Simulation summary

The initial uptake of Mo(CO)6 after the inhibitor benzenethiol (100 Pa; a full layer wherever it stays) on pristine Mo(110) compared to a-SiO2 with a surface OH density of 4.1 per nm² (precursor pressure of 10 Pa) was studied in transition-state theory on rev-vdW-DF2//r²SCAN+rVV10 (no better than guessing on published processes) (remark: this method missed its lab check on sticking probabilities; first steps on ideal surfaces, not a film's selectivity; one patch of a glass that a learned potential made; the slab has a lower form; this approach missed its lab check on selectivity; uptake on Mo(110) may be too high), where its log10 of the relative uptake rate on Mo(110) versus SiO2 at 150 °C equals 2.5, its log10 of the relative uptake rate on Mo(110) versus SiO2 at 250 °C equals 1.4 and its log10 of the relative uptake rate on Mo(110) versus SiO2 at 350 °C equals 0.7.